{"formula": "Mo₃WS₈", "sg": "Pmm2, orthorhombic", "case": "neutral vacancy on the S sublattice (V_S) (site 1 of 4), 24-atom supercell, referenced to the pure elements", "xc": "PBE", "remark": "doubtful: it includes the strain energy of another functional's geometry", "E_f [eV]": 2.70}
{"formula": "RuO₂", "sg": "P4₂/mnm, tetragonal", "case": "(001) slab, 6.2 Å slab", "xc": "PBEsol", "N(E) within ~0.2 eV of E_F [states/eV per atom]": 0.573}